First-principles data

- vacancy-ordered double perovskite Rb2PdI6, (111) face, 6.4 Å thick film: HSEsol computed E_gap 1.11 eV
- Fe9Co2Pt in P4/mmm, manganese-on-cobalt substitution (Mn_Co), 1 out of 4: GGA-PBEsol a-axis length 4.006 angstrom, lattice parameter c 8.578 angstrom, avg. dopant–NN distance (8 neighbors) 2.420 angstrom, per-atom volume change ΔV/V0 -0.593 %
- CoTeI, neutral iodine monovacancy (V_I) in a sheet, periodic cell with 36 atoms: TASK net magnetic moment of the simulation cell (spin only) 1 μB, largest on-site spin moment 0.667 μB
- Mg2Hg8S2Te7Se in Pm: PET-MAD-S 1.6 (machine-learned potential) bulk modulus 40 GPa
- RuIr3 in C2/m, nickel-on-iridium substitution (Ni_Ir) (site 3 of 3), 1 out of 24: GGA-PBEsol substitution energy 0.30 eV
- Ta2VCr in P4/mmm: LDA (VWN) computed E_gap 0.00 eV
- Rh3Zn in R-3m, gold-on-zinc substitution (Au_Zn) (site 2 of 2), 1 out of 9: r2SCAN meta-GGA near-Fermi-level density of states (DOS, window half-width ≈ 0.4 eV) 1.131 states/eV per atom
- Y2PdGe in P21/m, (010) face, 12.8 Å thick film: GGA-PBEsol near-Fermi-level density of states (DOS, window half-width ≈ 0.2 eV) 0.480 states/eV per atom